First-principles data

1. H at the Σ13(510)[001] symmetric tilt GB in bcc W, solute in interstitial positions, 3.91 per nm² of boundary area: r2SCAN meta-GGA minimum H-W internuclear distance 1.94 Å, Bader charge of the H solute -0.46 e, expansion normal to the boundary relative to the clean boundary 0.05 Å